{"compound": "lithium superoxide", "space_group": "Pbca, #61", "system": "(001) slab, 11.0 Å thick", "method": "vdW-DF3-opt1", "ionization energy [eV]": 5.09}
{"compound": "ZnBeTe2", "space_group": "Cm, #8", "system": "(010) slab, 8.2 Å thick", "method": "HSE06", "ionization energy [eV]": 5.78}
{"compound": "CdHg2Zn2Te5", "space_group": "R3m", "system": "(010) surface, 6.7 Å film", "method": "HSE06", "ionization energy [eV]": 5.58}
{"compound": "AuRbTe", "space_group": "P63/mmc, #194", "system": "(11-20) slab, 9.4 Å thick", "method": "HSE12s", "ionization energy [eV]": 4.77}
{"compound": "ordered Hf0.25Zr0.75S2", "space_group": "P2/m, #10", "system": "freestanding sheet, 1L nanosheet", "method": "rVV10", "ionization energy [eV]": 6.58}
{"compound": "ordered Mg0.5Cd0.5S", "space_group": "Pmc21, #26", "system": "(110) slab, 14.1 Å thick", "method": "r²SCAN", "ionization energy [eV]": 6.44}
{"compound": "strontium metasilicate", "space_group": "Pna21, #33", "system": "(010) slab, 16.9 Å thick", "method": "HSE06", "ionization energy [eV]": 6.52}
{"compound": "ordered ZnSe0.6Te0.4", "space_group": "R3m, #160", "system": "(11-20) slab, 6.2 Å thick", "method": "PBEsol", "ionization energy [eV]": 5.45}
{"compound": "AlSb", "space_group": "P42/mnm", "system": "(100) surface, 7.5 Å film", "method": "BLYP", "ionization energy [eV]": 4.36, "experimental value": "AlSb (phase not stated): ionisation energy = 5.22 eV (photothreshold)"}
{"compound": "SnPb3S4", "space_group": "R-3m, #166", "system": "(10-10) slab, 4.8 Å thick", "method": "PBEsol", "ionization energy [eV]": 4.96}
{"compound": "HfZrS3Se", "space_group": "C2/m", "system": "sheet, 1 layer", "method": "r2SCAN+D3(BJ)", "ionization energy [eV]": 6.40}
{"compound": "YMoN3", "space_group": "P21/m", "system": "(010) surface, 3.6 Å film", "method": "LDA", "ionization energy [eV]": 4.42}
{"compound": "ordered Mg0.4Cd0.6Te", "space_group": "R3m, #160", "system": "(11-20) slab, 9.2 Å thick", "method": "PBEsol+D3", "ionization energy [eV]": 5.55}
{"compound": "Mg2HgS3", "space_group": "Fdd2", "system": "(010) surface, 18.2 Å film", "method": "HSE06", "ionization energy [eV]": 6.88}
{"compound": "Cs2AsF5", "space_group": "I4mm", "system": "(100) surface, 6.6 Å film", "method": "r²SCAN", "ionization energy [eV]": 6.39}
{"compound": "Ag2HgGeSe2Te2", "space_group": "Fmm2", "system": "(110) surface, 15.3 Å film", "method": "GAM", "ionization energy [eV]": 5.04}
{"compound": "Ba2Se3", "space_group": "P-1", "system": "(010) surface, 4.9 Å film", "method": "r2SCAN+SOC", "ionization energy [eV]": 4.20}
{"compound": "KScSe2", "space_group": "R3m", "system": "(11-20) surface, 9.8 Å film", "method": "optB88-vdW", "ionization energy [eV]": 4.46}
{"compound": "USb2O6", "space_group": "C2/m, #12", "system": "freestanding sheet, 1L nanosheet", "method": "r2SCAN+D4", "ionization energy [eV]": 6.62}
{"compound": "ordered In0.75Al0.25As", "space_group": "P3m1, #156", "system": "(11-20) slab, 10.5 Å thick", "method": "HISS", "ionization energy [eV]": 5.69}
{"compound": "tetragonal thallium monosulfide", "space_group": "I4/mcm, #140", "system": "(100) slab, 11.5 Å thick", "method": "BLYP", "ionization energy [eV]": 5.48}
{"compound": "CsLiSeO4", "space_group": "F-43m", "system": "(110) surface, 5.8 Å film", "method": "r2SCAN+rVV10", "ionization energy [eV]": 5.98}
{"compound": "NbRhO4", "space_group": "P2/c, #13", "system": "(001) slab, 12.8 Å thick", "method": "vdW-DF-cx", "ionization energy [eV]": 5.70}
{"compound": "Al3GaAs2Sb2", "space_group": "P3m1, #156", "system": "(11-20) slab, 8.3 Å thick", "method": "r²SCAN", "ionization energy [eV]": 5.35}
{"compound": "K3F2Br", "space_group": "Immm, #71", "system": "(100) slab, 10.7 Å thick", "method": "LDA", "ionization energy [eV]": 5.09}
{"compound": "PdZrSrTe3", "space_group": "P21/m, #11", "system": "(010) slab, 8.2 Å thick", "method": "HSE06", "ionization energy [eV]": 4.79}
{"compound": "distrontium diphosphate", "space_group": "C2/m, #12", "system": "(110) slab, 17.0 Å thick", "method": "HSE06", "ionization energy [eV]": 6.54}
{"compound": "SbBO3", "system": "Ti_Sb defect in a sheet, 1 in every 6 substituted", "method": "r²SCAN", "remark": "doubtful", "ionization energy [eV]": 4.13}
{"compound": "K2NiCl4", "space_group": "I4/mmm", "system": "(001) surface, 15.0 Å film", "method": "r²SCAN", "ionization energy [eV]": 5.44}
{"compound": "BaO3", "space_group": "Aea2, #41", "system": "(010) slab, 7.1 Å thick", "method": "optB88-vdW", "ionization energy [eV]": 4.70}
{"compound": "scandium sesquiselenide", "space_group": "P21/m, #11", "system": "(100) slab, 13.0 Å thick", "method": "HSE06", "ionization energy [eV]": 7.10}
{"compound": "CdMgSSe", "space_group": "Pmn21, #31", "system": "(100) slab, 4.2 Å thick", "method": "HSEsol", "ionization energy [eV]": 6.88}